Computed values

Task: estimate the DFT (PBEsol) result for TiTaAg2 (P-6m2).
Answer: calculated band-gap energy 0.0 eV

Q: What does DFT (PBEsol) give for Na2O (Fm-3m) (under 10 GPa pressure)?
A: The min. optical phonon freq. at Γ (imag. as negative) is 286.1 cm-1, the isotropic average of the lattice thermal conductivity tensor at room temperature is 20.98 W/mK and the isotropic average of the lattice thermal conductivity tensor at room temperature in the absence of isotopic disorder is 20.98 W/mK.